1. a free-standing (100) film of 6 cation layers cut from non-polar orthorhombic (Pbcn) Hf0.5Zr0.5O2, indexed on a 4.9 × 5.7 × 5.2 Å cell, Hf and Zr in alternate planes, in-plane lattice relaxed, with areas as cut, bare: r2SCAN+rVV10 (remark: this method missed its lab check) change from the bulk in the spacing between cation layers 1 and 2 (counted from the surface, mean of both faces) -2.9 %, change from the bulk in the spacing between cation layers 2 and 3 (counted from the surface, mean of both faces) -2.6 %, change from the bulk in the spacing between cation layers 3 and 4 (counted from the surface, mean of both faces) -2.7 %
2. slab model of the monoclinic ZrO2 (011) surface (P21/c, free-standing, 8 cation layers), H2O adsorbed on both faces, 3 per 38 Å² on each: r2SCAN+rVV10 (remark: not checked against measurements) change from the bulk in the spacing between cation layers 1 and 2 (counted from the surface, mean of both faces) 4.4 %, change from the bulk in the spacing between cation layers 2 and 3 (counted from the surface, mean of both faces) -1.8 %, change from the bulk in the spacing between cation layers 3 and 4 (counted from the surface, mean of both faces) 3.0 %, change from the bulk in the spacing between cation layers 4 and 5 (counted from the surface, mean of both faces) -1.0 %
3. substrate-free cubic CeO2 film (Fm-3m fluorite phase, (110) orientation, 9 cation layers), clean surface: r2SCAN+rVV10 (remark: this method missed its lab check) change from the bulk in the spacing between cation layers 1 and 2 (counted from the surface, mean of both faces) -13.3 %, change from the bulk in the spacing between cation layers 2 and 3 (counted from the surface, mean of both faces) 6.6 %, change from the bulk in the spacing between cation layers 3 and 4 (counted from the surface, mean of both faces) -2.5 %, change from the bulk in the spacing between cation layers 4 and 5 (counted from the surface, mean of both faces) 0.7 %
4. free-standing α-Al2O3(10-10) slab (corundum, R-3c) with 12 cation layers, planes indexed using lattice constants 4.8, 4.8, 13.0 Å, after adsorption of 2 NH3 on each face of the 62 Å² cell: r2SCAN+rVV10 (remark: not checked against measurements) change from the bulk in the spacing between cation layers 1 and 2 (counted from the surface, mean of both faces) -2.6 %, change from the bulk in the spacing between cation layers 2 and 3 (counted from the surface, mean of both faces) 3.4 %, change from the bulk in the spacing between cation layers 3 and 4 (counted from the surface, mean of both faces) -0.9 %, change from the bulk in the spacing between cation layers 4 and 5 (counted from the surface, mean of both faces) 0.3 %, change from the bulk in the spacing between cation layers 5 and 6 (counted from the surface, mean of both faces) -0.2 %, change from the bulk in the spacing between cation layers 6 and 7 (counted from the surface, mean of both faces) 0.2 %
5. free-standing α-PbO2-type (Pbcn) SnO2(100) slab with 10 cation layers, Miller indices referred to a 4.7 × 5.7 × 5.2 Å cell, clean surface: r2SCAN+rVV10 (remark: this method missed its lab check) change from the bulk in the spacing between cation layers 1 and 2 (counted from the surface, mean of both faces) -0.9 %, change from the bulk in the spacing between cation layers 2 and 3 (counted from the surface, mean of both faces) -0.1 %, change from the bulk in the spacing between cation layers 3 and 4 (counted from the surface, mean of both faces) 0.2 %, change from the bulk in the spacing between cation layers 4 and 5 (counted from the surface, mean of both faces) 0.2 %, change from the bulk in the spacing between cation layers 5 and 6 (counted from the surface, mean of both faces) 0.2 %
6. slab model of the monoclinic HfO2 (111) surface (P21/c, free-standing, 5 cation layers), 1 O removed per 49 Å² of each surface, with 2 F added in place of each: r2SCAN+rVV10 (remark: not checked against measurements) change from the bulk in the spacing between cation layers 1 and 2 (counted from the surface, mean of both faces) 0.1 %, change from the bulk in the spacing between cation layers 2 and 3 (counted from the surface, mean of both faces) 0.1 %
7. free-standing (100) nanosheet of β-Ga2O3 (C2/m) containing 6 layers of cations, indexed with a = 12.2 Å, b = 3.0 Å, c = 5.8 Å, clean slab biaxially strained by +2%: r2SCAN+rVV10 (remark: this method missed its lab check) change from the bulk in the spacing between cation layers 1 and 2 (counted from the surface, mean of both faces) 0.0 %, change from the bulk in the spacing between cation layers 2 and 3 (counted from the surface, mean of both faces) -1.3 %, change from the bulk in the spacing between cation layers 3 and 4 (counted from the surface, mean of both faces) -0.1 %